Simulation summary

TM gives Al<sub>2</sub>GaB<sub>2</sub>P<sub>3</sub>N<sub>2</sub> (Imm2, No. 44) a computed band gap E<sub>g</sub> of 0.00 eV. DFT-PBEsol gives AlCdAg<sub>2</sub>Te<sub>4</sub> (C2, No. 5) a computed band gap E<sub>g</sub> of 0.00 eV.